Simulation summary

Formula & Symmetry & Case & Functional & Remark & Mean electron mass [m_e] \\
\hline
rock-salt SrSe & Fm-3m & +2.4% strain along [001], no Poisson relaxation & PBE+D3(BJ) & doubtful & 0.39 \\
As2 Ge1 Mg1 & Pna21 & - & r2SCAN meta-GGA & doubtful: the k-points may have missed a band edge, or a crossing of bands & 0.12 \\
ordered Cd0.5Zn0.5S & P3m1 & - & DFT-LDA & - & 0.14 \\
Ge1 N4 Si2 & P21/m & (001)-plane biaxial strain: +1.6%, cell clamped out of plane & DFT (PBE) & - & 0.40 \\
LaLuO3 & R-3c & - & DFT (PBEsol) & - & 0.60 \\
InGa3Se4 & P3m1 & - & PBEsol+D3(BJ) & - & 0.08 \\
thortveitite (Sc2Si2O7) & C2/m & - & DFT (PBEsol) & - & 1.96 \\
Ca2 H1 Sb1 & P-6m2 & 6 GPa & SCAN & - & 1.04 \\
ordered Sn0.5Si0.5O2 & Cmmm & - & rev-vdW-DF2 & - & 0.24 \\
Ge1 O4 Ti1 & P21/c & lattice fixed to that of SnGeO4 & DFT (PBEsol) & - & 1.26 \\
ordered Ga0.6Al0.4N & R3m & (0001) biaxial strain, ε = +0.75% & DFT (PBEsol) & - & 0.21 \\
Cd2 Mg1 Te4 Zn1 & Cm & - & DFT (PBEsol) & - & 0.09 \\